Simulation summary

formula  method  nearest surface Si distance from adsorbate C [angstrom]  C-H bond length of the adsorbed species [angstrom]  length of the longest C-C bond within the adsorbed species [angstrom]
CH3CHCH adsorbed on Ni/Si-terminated NiSi(111)  rev-vdW-DF2  1.93  1.10  1.55